{"compound": "Ba2SeTe", "space_group": "P4/mmm", "system": "neutral Te vacancy, 32-atom cell", "method": "HSE", "remark": "doubtful", "theoretical widest gap near the Fermi level [eV]": 2.105}
{"compound": "orthorhombic InLa3O6", "space_group": "Cmc2_1", "system": "Cd dopant on an In site, sublattice concentration 1/4", "method": "DD-PBE0", "remark": "doubtful", "theoretical widest gap near the Fermi level [eV]": 2.636}